[r2SCAN] ordered In0.875Al0.125As0.625Sb0.375 (No. 6), neutral indium self-interstitial, calculated in a cell of 32 atoms: max. displacement of host atoms = 0.195 Å
[r2SCAN] Nb14MoIn (No. 123), neutral hydrogen at an interstitial site, calculated in a cell of 32 atoms: max. displacement of host atoms = 0.068 Å
[r2SCAN] Sc5RhAu4 (No. 123), neutral gold vacancy (14-fold site), calculated in a cell of 40 atoms: max. displacement of host atoms = 0.235 Å
[r²SCAN+D3(BJ)] Hf2TaS5Te (No. 156), neutral hafnium self-interstitial, calculated in a cell of 36 atoms: max. displacement of host atoms = 0.431 Å
[r2SCAN] ordered ScTe0.5Se0.5 (No. 187), neutral carbon at an interstitial site, calculated in a cell of 48 atoms: max. displacement of host atoms = 0.616 Å
[PBEsol] UCu2P2O10 (C2/m), neutral O vacancy (site 1 of 4), 30-atom cell: max. displacement of host atoms = 1.158 Å
[r2SCAN] ordered Sn0.5Si2Ge1.5C (No. 8), neutral carbon on the silicon site (next to 1 C), calculated in a cell of 30 atoms: max. displacement of host atoms = 0.788 Å
[r2SCAN] InCdGaF6 (No. 149), neutral fluorine self-interstitial, calculated in a cell of 27 atoms: max. displacement of host atoms = 0.598 Å
[r2SCAN] CaRuO4 (No. 80), neutral oxygen self-interstitial, calculated in a cell of 24 atoms: max. displacement of host atoms = 0.713 Å
[PBEsol] Rb3CoH6 (No. 225), neutral rubidium self-interstitial, calculated in a cell of 40 atoms: max. displacement of host atoms = 0.662 Å
[r2SCAN] SnSSe (No. 160), neutral selenium self-interstitial, calculated in a cell of 24 atoms: max. displacement of host atoms = 0.146 Å
[r2SCAN] TaCrGaC (No. 187), neutral hydrogen at an interstitial site, calculated in a cell of 32 atoms: max. displacement of host atoms = 0.099 Å